{"formula": "Pd4InGa3Sn4", "sg": "P-43m", "xc": "PET-OMat-S (machine-learned potential)", "bulk modulus [GPa]": 74}
{"formula": "Rb2AuCl", "sg": "R-3m", "xc": "PBEsol", "bulk modulus [GPa]": 14}
{"formula": "TiSiO4", "sg": "Pnc2, No. 30", "xc": "rigid-ion Morse (force field)", "remark": "doubtful: it relaxed to a cell whose proportions differ from the given one's by over 8%", "bulk modulus [GPa]": 174}
{"formula": "Ta2W2Mo", "sg": "I4mm", "xc": "SevenNet-l3i5 (machine-learned potential)", "bulk modulus [GPa]": 259}
{"formula": "Sr3Ba3As2PBr3", "sg": "Cm, No. 8", "xc": "PET-MAD-S 1.6 (machine-learned potential)", "bulk modulus [GPa]": 28}
{"formula": "Tl2BaS4", "sg": "Cccm, No. 66", "xc": "PET-OMat-S (machine-learned potential)", "bulk modulus [GPa]": 26}
{"formula": "SnFe2Ge", "sg": "Fm-3m, No. 225", "xc": "PBEsol", "bulk modulus [GPa]": 182}
{"formula": "AuIrTi4", "sg": "P4/mmm, No. 123", "xc": "PET-OMat-S (machine-learned potential)", "bulk modulus [GPa]": 145}
{"formula": "Co2MoW3", "sg": "Fmm2, No. 42", "xc": "PBEsol", "bulk modulus [GPa]": 314}
{"formula": "MnRuAl", "sg": "P4/nmm", "xc": "PBEsol", "bulk modulus [GPa]": 237}
{"formula": "SnCd6O8", "sg": "Fm-3m, No. 225", "xc": "PET-OMAD-S (machine-learned potential)", "bulk modulus [GPa]": 123}
{"formula": "VSc3P4", "sg": "P3m1, No. 156", "xc": "r2SCAN", "bulk modulus [GPa]": 115}
{"formula": "Ga2ZrHf", "sg": "Amm2, No. 38", "xc": "PET-OMAD-S (machine-learned potential)", "bulk modulus [GPa]": 114}
{"formula": "BiInRb2Br6", "sg": "R3, No. 146", "xc": "PBEsol", "bulk modulus [GPa]": 15}
{"formula": "Mg2SeTe", "sg": "P4/mmm, No. 123", "xc": "PET-OMat-S (machine-learned potential)", "bulk modulus [GPa]": 55}
{"formula": "Zn2Ca3Sr", "sg": "P4/mmm, No. 123", "xc": "PBEsol", "bulk modulus [GPa]": 24}
{"formula": "Mn2TiS6", "sg": "P-3m1, No. 164", "xc": "rVV10", "bulk modulus [GPa]": 40}
{"formula": "Al2GaZn2", "sg": "I4/mmm, No. 139", "xc": "PET-MAD-S 1.6 (machine-learned potential)", "bulk modulus [GPa]": 66}
{"formula": "In2Pt2AgCd", "sg": "P-4m2, No. 115", "xc": "PET-OMAD-S (machine-learned potential)", "bulk modulus [GPa]": 102}
{"formula": "Zn4Hg2MgO7", "sg": "R3m, No. 160", "xc": "MACE-MPA-0 (machine-learned potential)", "bulk modulus [GPa]": 104}
{"formula": "Cu2Pt3Ni3Co4", "sg": "I4/mmm, No. 139", "xc": "PBEsol", "bulk modulus [GPa]": 231}
{"formula": "VIr5", "sg": "Cmmm", "xc": "MACE-MPA-0 (machine-learned potential)", "bulk modulus [GPa]": 374}
{"formula": "InCu4La", "sg": "Cmmm, No. 65", "xc": "PET-OMAD-S (machine-learned potential)", "bulk modulus [GPa]": 92}
{"formula": "Al2GaB2N5", "sg": "Imm2, No. 44", "xc": "PBEsol", "bulk modulus [GPa]": 248}
{"formula": "HfBaAs2", "sg": "R-3m, No. 166", "xc": "PBEsol", "bulk modulus [GPa]": 70}
{"formula": "Cd2Mg2Se3Te", "sg": "Pm, No. 6", "xc": "PET-OMat-S (machine-learned potential)", "bulk modulus [GPa]": 41}
{"formula": "NiFe7", "sg": "R-3m, No. 166", "xc": "PBEsol", "bulk modulus [GPa]": 179}
{"formula": "RuOsBaO6", "sg": "P312, No. 149", "xc": "PBEsol", "remark": "doubtful", "bulk modulus [GPa]": 97}
{"formula": "HfGa2CdO6", "sg": "P-3m1, No. 164", "xc": "rVV10", "bulk modulus [GPa]": 162}
{"formula": "Rb2CsBr3", "sg": "P-3m1, No. 164", "xc": "PBEsol", "bulk modulus [GPa]": 13}
{"formula": "Nb3HfCN3", "sg": "Pm-3m, No. 221", "xc": "PBEsol", "bulk modulus [GPa]": 320}
{"formula": "ZnCoSb", "sg": "F-43m, No. 216", "xc": "MACE-MPA-0 (machine-learned potential)", "bulk modulus [GPa]": 91}